Computed values

We ran MACE-MPA-0 (machine-learned potential) on MnPt4CoNi3 (space group Imm2) (+3% biaxial strain in the (001) plane, other dimensions held) and found that its energy relative to the unstrained cell is 32.45 meV/atom and its mean in-plane stress, positive in tension is 11.78 GPa.
We ran PBEsol on Au2 K2 Te4 Ti1 (space group No. 21) and found that its onset of strong absorption (10 per μm) is 1.187 eV, its reflectance at 589 nm is 37.86 %, its refractive index at 589 nm is 2.678, its extinction coefficient at 589 nm is 1.927, its refractive index at 193 nm is 1.586 and its extinction coefficient at 193 nm is 1.863.